DFT results

| Crystal | Space group | Case | Functional | Remark | Result |
|---|---|---|---|---|---|
| Al5P3Sb2 | Imm2 | - | PET-OMat-S (machine-learned potential) | - | polycrystalline transverse sound velocity 3.416 km s⁻¹; θD^el 391.0 K |
| hafnium zirconium tantalum sulfide (Hf2Zr2TaS10) | P-3m1 | neutral O_{i}, 45-atom cell | r2SCAN+D3(BJ) | - | maximum host-atom displacement 0.891 Å |
| CuAuSn8 | C222 | - | DFT (r2SCAN) | - | mean interatomic distance between copper and its 8 nearest neighbouring atoms 2.787 Å |
| CuGe2As3 | Imm2 | - | hybrid DFT (HSE06) | - | density of states within about 0.2 eV of the Fermi energy 0.051 states/eV per atom |
| copper zinc gallium sulfide (CuZn2GaS4) | I-42m | Br_{S}, 6.25% Br | DFT (r2SCAN) | - | calculated largest energy gap near the Fermi level 1.327 eV; calculated E_gap (HOMO-LUMO) 0.000 eV |
| Co5Pd4Ni intermetallic | P3m1 | Pt_{Co} (site 3 of 5), 5% Pt | BEEF-vdW | - | density of states within about 0.4 eV of the Fermi energy 1.101 states/eV per atom; spin polarisation near the Fermi level -69.99 %; net spin magnetisation per cell 42.6 Bohr magnetons; maximum atom-resolved spin moment 1.951 Bohr magnetons |
| platinum zinc germanide (Pt2ZnGe2) | P-3m1 | (0001) surface plane, 10.3 Å film | hybrid DFT (HSE06) | - | calculated band gap 0.00 eV |
| CaZnGe | P-62m | (10-10) surface, 17.9 Å film | DFT (r2SCAN) | - | density of states within about 0.2 eV of the Fermi energy 0.171 states/eV per atom |
| Sc4Rh2CoZn intermetallic | R-3m | Cu_{Rh}, 1 in 8 | DFT-PBEsol | - | density of states within about 0.4 eV of the Fermi energy 0.554 states/eV per atom |
| Pd5Au2Cu | Pbam | neutral Au-on-Cu antisite, 32-atom cell | optPBE-vdW | - | density of states within about 0.4 eV of the Fermi energy 1.086 states/eV per atom |
| tantalum manganese boride (TaMn2B4) | Immm | C_{B} (3-fold site), 1 in 20 | DFT (r2SCAN) | - | density of states within about 0.4 eV of the Fermi energy 0.270 states/eV per atom; spin polarisation near the Fermi level -13.78 %; net spin magnetisation per cell 23.09 Bohr magnetons; maximum atom-resolved spin moment 2.502 Bohr magnetons |
| diindium sulfide | P31m | (10-10) surface plane, 11.4 Å film | hybrid DFT (HSE06) | doubtful: it includes the strain energy of another functional's geometry | surface energy per unit area 0.21 J/m2 |
| manganese iron zirconium silicide (MnFeZrSi2) | I-4m2 | Mo_{Zr}, 1 in 5 | DFT (LDA) | doubtful: it includes the strain energy of another functional's geometry | substitution energy E_sub 2.77 eV |
| TaRu5 | P-62m | (10-10) surface, 4.1 Å film | DFT-PBEsol | - | calculated band gap 0.00 eV |
| Ca8BiAs3O2 | Amm2 | - | hybrid DFT (HSE06) | - | calculated band gap 1.89 eV |
| Ba3CaZn2N2Sb2 | Pm | - | WC | - | mean atomic volume 26.5 Å³ per atom |
| YPd3Au4 intermetallic | Immm | - | r2SCAN+SOC | - | density of states within about 0.2 eV of the Fermi energy 0.370 states/eV per atom |
| Ba2NbO4 | I4/mmm | - | MACE-MPA-0 (machine-learned potential) | - | Hill-averaged shear modulus GH 43.59 GPa; isotropic Young's modulus in the Voigt–Reuss–Hill (VRH) scheme 110.6 GPa; C11 170.7 GPa; C12 35.73 GPa; C13 49.01 GPa; C33 114.6 GPa |
| rubidium potassium carbide (RbKC2) | Pnma | (010) surface plane, 5.7 Å film | DFT-PBEsol | - | VBM depth below vacuum 3.30 eV |
| cadmium beryllium mercury telluride (CdBeHg2Te4) | I-42m | - | B3LYP | - | calculated band gap 1.17 eV |
| potassium copper telluride (KCuTe) | P63/mmc | Zn_{Cu}, 1 in 8 | hybrid DFT (HSE06) | - | calculated largest energy gap near the Fermi level 0.901 eV; calculated E_gap (HOMO-LUMO) 0.000 eV |
| In8PoS7Se4 | Cm | close pair | hybrid DFT (HSE06) | - | calculated largest energy gap near the Fermi level 1.823 eV; calculated E_gap (HOMO-LUMO) 1.823 eV; pair interaction energy E_int (negative values indicate attraction) 0.347 eV |
| Ba4SSe3 | R-3m | (11-20) surface plane, 9.2 Å film | SOGGA | - | VBM depth below vacuum 3.93 eV |
| Cu2HgGeS3Se | Cm | (010) surface plane, 7.8 Å film | HISS | - | VBM depth below vacuum 6.82 eV |
| W2Mo7Pt3 intermetallic | Pm | - | DFT-PBEsol | - | unit cell dimension a 5.565 Å; lattice parameter b 3.918 Å; c-axis lattice parameter 8.795 Å |
| Cs2AuMnBr6 | I4/mmm | - | DFT (r2SCAN) | - | CBM effective mass 0.20 mₑ |
| VPd | P4/nmm | (001) surface, 5.9 Å film | DFT (r2SCAN) | - | work function 4.83 eV |
| SrIr2In2 intermetallic | I4/mmm | (100) surface plane, 4.5 Å film | DFT (r2SCAN) | - | average nearest-neighbor distance 2.652 Å; distance between the top and bottom atomic planes of the slab 2.462 Å; separation of the closest pair of atoms 2.392 Å |
| gold gallium telluride (Au2GaTe3) | Cc | (010) surface plane, 13.1 Å film | WC | doubtful: it includes the strain energy of another functional's geometry | surface energy per unit area 0.39 J/m2 |
| WMoSe2Te2 | C2/m | two-dimensional structure, 1 layer | HSE06+D3 | - | cleavage energy Ecl 0.36 J/m2 |
| Ca2AgCu3P4 | P-4m2 | Sb substituting for P (site 3 of 3), 25% Sb | PBEsol+D3(BJ) | - | optical reflectivity at a wavelength of 589 nm 43.83 %; extinction coefficient at 589 nm 2.277; refractive index at 193 nm 1.419; extinction coefficient at 193 nm 1.957 |
| TiNbAl | P63/mmc | (11-20) surface, 9.2 Å film | DFT (r2SCAN) | - | surface energy per unit area 2.27 J/m2 |